Calculated properties

Sc3Mo3Ru10B4 (Amm2) was studied in DFT (r2SCAN), where its 3d-projected local density of states at the Fermi level per eV per scandium atom equals 0.20, its 4d-projected local density of states at the Fermi level per eV per molybdenum atom equals 0.35, its 4d-projected local density of states at the Fermi level per eV per ruthenium atom equals 0.30 and its 2p-projected local density of states at the Fermi level per eV per boron atom equals 0.13.

Within DFT (r2SCAN), C2NbV (R-3m, rhombohedral) is found to have a 4d-projected local density of states at the Fermi level per eV per niobium atom of 0.34, a 3d-projected local density of states at the Fermi level per eV per vanadium atom of 0.94 and a 2p-projected local density of states at the Fermi level per eV per carbon atom of 0.13.

Within DFT (r2SCAN), AsSU (P4/nmm, tetragonal) is found to have a CIE L* of 67, a CIELAB red-green coordinate a* of 11, a colour coordinate b* of 6 and a C* of 12.

KMnO4Sr (P212121, orthorhombic) was studied in r2SCAN+U, where its per-atom electron population of the occupied K(3p) states equals 6.0, its occupied K 3p band center relative to the valence band maximum equals -12.56 eV, its per-atom electron population of the occupied Mn(3d) states equals 4.8, its occupied Mn 3d band center relative to the valence band maximum equals -4.42 eV, its per-atom electron population of the occupied O(2p) states equals 5.0 and its occupied O 2p band center relative to the valence band maximum equals -2.95 eV.

Within r2SCAN+U, CrMnO6Te (C2/c, monoclinic) is found to have a mean Bader effective charge Q_B of Mn of 1.89 e, a mean Bader effective charge Q_B of Cr of 1.91 e, a mean Bader effective charge Q_B of Te of 3.42 e and a mean Bader effective charge Q_B of O of -1.20 e.

Within DFT (r2SCAN), AgS4Sc2 (Fd-3m, cubic) is found to have an interband contribution to ε_2 at 3 eV of 2.8 and an interband contribution to ε_2 at 5 eV of 4.6.

CaAg2F8 (C2/c) was studied in DFT (r2SCAN), where its E_hull equals 55 meV/atom, its E_coh equals 3.34 eV per atom and its theoretical density equals 3.83 g cm⁻³.

Within DFT (r2SCAN), BaGa2Sr2 (P4/mbm, tetragonal) is found to have an elastic stiffness constant C11 of 30.5 GPa, an elastic stiffness constant C12 of 29.6 GPa, an elastic stiffness constant C13 of 10.7 GPa, an elastic stiffness constant C33 of 41.6 GPa, an elastic stiffness constant C44 of 14.8 GPa and an elastic stiffness constant C66 of 19.2 GPa.

Bi4In15Sn (P4/mmm, tetragonal) was studied in r2SCAN+rVV10, where its 5s-projected local density of states at the Fermi level per eV per indium atom equals 0.13, its 5p-projected local density of states at the Fermi level per eV per indium atom equals 0.26, its 5s-projected local density of states at the Fermi level per eV per tin atom equals 0.061, its 5p-projected local density of states at the Fermi level per eV per tin atom equals 0.53, its 6s-projected local density of states at the Fermi level per eV per bismuth atom equals 0.036 and its 6p-projected local density of states at the Fermi level per eV per bismuth atom equals 0.45.

CsCu2Se4Ta (Ama2, orthorhombic) was studied in r2SCAN+rVV10, where its mean Bader effective charge Q_B of Cs equals 0.82 e, its mean Bader effective charge Q_B of Cu equals 0.34 e, its mean Bader effective charge Q_B of Ta equals 1.72 e and its mean Bader effective charge Q_B of Se equals -0.81 e.

HfPt4Sb4Ti2 (I-42m, tetragonal) was studied in DFT (r2SCAN), where its compression modulus equals 131 GPa.

Within r2SCAN+rVV10, Bi2Cs4O5 (Cm, monoclinic) is found to have an average electron effective mass of 1.30 m_e.

Within DFT (r2SCAN), NbS8Ta4 (P63/mmc, hexagonal) is found to have a net spin moment of 0.12 Bohr magnetons per atom.

Ir2SiZn (Cmcm, orthorhombic) was studied in DFT (r2SCAN), where its average atomic basin volume of iridium from Bader analysis equals 18.3 Å3, its average atomic basin volume of zinc from Bader analysis equals 10.2 Å3 and its average atomic basin volume of silicon from Bader analysis equals 7.9 Å3.

HfTi2Ni4As4 (Pm) was studied in DFT (r2SCAN), where its Hf-site V_zz equals -9.10 ×10²¹ V/m², its Hf quadrupolar asymmetry parameter η_Q equals 0.22, its size of the Hf NMR quadrupolar coupling C_Q equals 742 MHz and its max. NQR freq. (Hf) equals 158 MHz.

CeCu2P2 (P-3m1, trigonal) was studied in DFT (r2SCAN), where its electron effective mass in the ab plane equals 10 m_e and its electron effective mass along the c axis equals 3.3 m_e.

AsPd3Sb2Sr2 (Immm, orthorhombic) was studied in DFT (r2SCAN), where its 4d-projected local density of states at the Fermi level per eV per strontium atom equals 0.19, its 4d-projected local density of states at the Fermi level per eV per palladium atom equals 0.23, its 5s-projected local density of states at the Fermi level per eV per antimony atom equals 0.031, its 5p-projected local density of states at the Fermi level per eV per antimony atom equals 0.40, its 4s-projected local density of states at the Fermi level per eV per arsenic atom equals 0.015 and its 4p-projected local density of states at the Fermi level per eV per arsenic atom equals 0.23.

Within DFT (r2SCAN), Hf6MnBi2 (P-62m) is found to have a 5d-projected local density of states at the Fermi level per eV per hafnium atom of 0.46, a 3d-projected local density of states at the Fermi level per eV per manganese atom of 0.42, a 6s-projected local density of states at the Fermi level per eV per bismuth atom of 0.003 and a 6p-projected local density of states at the Fermi level per eV per bismuth atom of 0.040.

Within DFT (r2SCAN), Ni4Sn2YZn (R-3m, rhombohedral) is found to have a 4d-projected local density of states at the Fermi level per eV per yttrium atom of 0.61, a 3d-projected local density of states at the Fermi level per eV per nickel atom of 0.61, a 3d-projected local density of states at the Fermi level per eV per zinc atom of 0.012, a 5s-projected local density of states at the Fermi level per eV per tin atom of 0.041 and a 5p-projected local density of states at the Fermi level per eV per tin atom of 0.40.

Within DFT (r2SCAN), Mg5SrY4 (P4/mmm, tetragonal) is found to have a mean Bader effective charge Q_B of Sr of 1.12 e, a mean Bader effective charge Q_B of Y of 0.98 e and a mean Bader effective charge Q_B of Mg of -1.00 e.

CuIn3 (P21/m, monoclinic) was studied in DFT (r2SCAN), where its width of the hyperbolic region equals 0.00 eV and its interband ε_2 averaged over 800–2500 nm equals 68.

Within r2SCAN+U+rVV10, I8MgMn3 (R-3m, rhombohedral) is found to have a paramagnetic Curie–Weiss temperature of -1.3 K.

Ga2SeS2 (Cc) was studied in DFT (r2SCAN), where its shear modulus G equals 25.0 GPa, its Young's modulus E equals 61.2 GPa, its Poisson coefficient equals 0.22, its theoretical density equals 4.08 g cm⁻³, its bulk modulus equals 34.7 GPa and its A^U equals 0.45.

Within DFT (r2SCAN), Ti2IrZn (P4/mmm) is found to have an average atomic basin volume of titanium from Bader analysis of 10.0 Å3, an average atomic basin volume of iridium from Bader analysis of 24.1 Å3 and an average atomic basin volume of zinc from Bader analysis of 15.8 Å3.

Within DFT (r2SCAN), Ni2SiSr (Pmmn, orthorhombic) is found to have an unscreened Drude ħω_p of 4.05 eV, a lowest bare plasma energy over all polarisations of 1.08 eV, a lowest plasmon excitation energy of 13.28 eV, a −ε_1/ε_2 at 633 nm of 0.11, a solar absorptance α_s (opaque) of 44 % and a VLT (10 nm film) of 32 %.

LaP4Ru4 (P4/mmm, tetragonal) was studied in DFT (r2SCAN), where its size of the Ru NMR quadrupolar coupling C_Q equals 69.0 MHz and its max. NQR freq. (Ru) equals 20.3 MHz.

CrO10Si4 (P-1, triclinic) was studied in r2SCAN+U, where its magnetic moment at the Cr site equals 1.57 μB.

Ga3GePdRhSc3 (P-6, hexagonal) was studied in DFT (r2SCAN), where its unscreened Drude ħω_p equals 3.33 eV, its lowest bare plasma energy over all polarisations equals 2.61 eV, its lowest plasmon excitation energy equals 14.86 eV, its solar absorptance α_s (opaque) equals 46 %, its VLT (10 nm film) equals 24 % and its width of the hyperbolic region equals 0.00 eV.

TaVRhIr (I-4m2) was studied in DFT (r2SCAN), where its abs(m_spin) on V (SOC) equals 1.46 μB.

Within hybrid DFT (HSE06), CmAt2 (R3m, rhombohedral) is found to have a calculated energy band gap of 0.73 eV.

V4Ga2CN (P-3m1) was studied in DFT (r2SCAN), where its volume per atom equals 11.6 Å3/atom.

Within DFT (r2SCAN), Ti3Ni2In3 (P-62m) is found to have a width of the hyperbolic region of 0.00 eV and an interband ε_2 averaged over 800–2500 nm of 38.